| crystal | symmetry | method | free-carrier plasma frequency [eV] | r.m.s. Fermi speed [×10⁵ m/s] | ρ0λ product [×10⁻¹⁶ Ω m²] | minimum plasma energy ħω_p [eV] | largest principal value of ωp [eV] | ρλ along the most favorable axis [×10⁻¹⁶ Ω m²] |
|---|---|---|---|---|---|---|---|---|
| Mg5Ag5Ga2 | C2/m | r2SCAN meta-GGA | 6.06 | 9.85 | 14.1 | 5.48 | 6.41 | 13.0 |
| Sr4MgGa2 | R-3m | r2SCAN meta-GGA | 1.98 | 2.79 | 40.3 | 1.92 | 2.00 | 39.1 |